Calculated properties

## monoclinic Pt$_{2}$Te$_{3}$ (C2/m, #12), platinum-site aluminum (Al$_{Pt}$) (next to 3 Pt and 3 Te), on 1 of 12 sublattice sites
DFT (PBEsol) results
energy of substitution: 0.31 eV

## monoclinic Hg$_{3}$HfS$_{2}$Cl$_{6}$ (P2$_{1}$/c, #14), chlorine-site tellurium (Te$_{Cl}$) (site 2 of 3), on 1 of 24 sublattice sites
HSE06 hybrid DFT results
calculated maximum gap around the Fermi energy: 1.525 eV
calculated E$_{gap}$ (HOMO-LUMO): 1.401 eV
net spin magnetisation per cell: 1 μB
maximum local spin moment: 0.533 μB